Calculated properties

Crystal	Space group	System	Functional	Remark	Substitution energy [eV]
Rb₅AgAs₂	R-3m, no. 166	selenium dopant on an arsenic site, 1 in 8	r2SCAN+D3(BJ)	doubtful	-0.49